DD-RSH-CAM with spin-orbit coupling predicts that LaTl3S3 in #148 has a calculated bandgap of 2.2 eV.